Simulation summary

## reaction Si(CH3)3(N(C(CH3)(NCH3))(CH3))* → Si(CH3)2(N(C(CH3)(NCH3))(CH3))* + CH3* on Ru(0001)
r2SCAN+rVV10//rev-vdW-DF2 results
remark: the same calculation in rev-vdW-DF2 missed its lab check
activation energy (E$_{a}$) relative to the adsorbed reactant state: 0.48 eV
energy of the activated complex relative to the reactant in the gas phase: -1.97 eV